## Mg3CuNi2In3 (P-62m)
MACE-MPA-0 (machine-learned potential) results
remark: without LO-TO splitting
highest Γ-point phonon frequency: 252 cm-1

## Ag3Al (Cmmm), on the lattice of Zn3Al
r2SCAN results
lowest zone-center optical phonon frequency (negative if imaginary): 55.88 cm-1
λe-ph: 0.229
mean free path of electrons at 300 K: 24.46 nm

## Y2Ni2Ga (Immm), -0.75% biaxial strain in the (001) plane
PBEsol results
remark: without LO-TO splitting
highest Γ-point phonon frequency: 227 cm-1

## InGa2N3 (Imm2), at 5 GPa
PBEsol results
distance from nitrogen to the furthest atom in its first coordination sphere: 2.134 Å
volumetric change: -2.742 %